SnSi₅Ge₄ (Imm2) / r2SCAN-L (remark: doubtful: it includes the strain energy of another functional's geometry) / energy of mixing from SnGe9 and SnSi9 in the Imm2 structure: 24.57 meV/atom
SnSi₇Ge₂ (Cm) / SCAN (remark: doubtful: it includes the strain energy of another functional's geometry) / energy of mixing from SnGe9 and SnSi9 in the Imm2 structure: 17.45 meV/atom